First-principles data

Mo(HBr)(NH)Br3(ads) on β-Mo2N(001) (Mo/N-term.); rev-vdW-DF2; N–H bond distance in the adsorbate: 1.03 angstrom